r2SCAN on HSE06 geometries gives the point defect Ti_{Al} in 2H-aluminium nitride (charge 0, spin 1/2, about Cs symmetry, nucleus: N with 3 Al at 1.87 to 1.88 Å and 1 Ti at 2.06 Å, 2.06 Å from the atom with the most spin) a C_Q(¹⁴N) of 0.37 MHz and a site spin magnetisation (Voronoi-cell integration) of 0.029 electrons.